DFT results

Q: What does DFT-LDA give for perovskite CaTiO3 with 1 Na for Ca and 1 Nb for Ti in 8 formula units (one quasi-random cell, stress-free) (remark: not checked against measurements; the perovskite cell's tilts and polarity may come from its cation order)?
A: The ΔE vs. 0.875 CaTiO3 (perovskite) + 0.125 NaNbO3 (perovskite) is 22.8 meV per formula unit.